First-principles data

Crystal	Symmetry	Functional	Remark	Enthalpy of formation [eV/atom]
WPt2Co	Cmcm	MACE-MPA-0 (machine-learned potential)	-	-0.2
scandium hafnium tantalum oxide (ScHfTaO$_6$)	P$\bar{3}$1c	HSE06	doubtful: it includes the strain energy of another functional's geometry	-3.4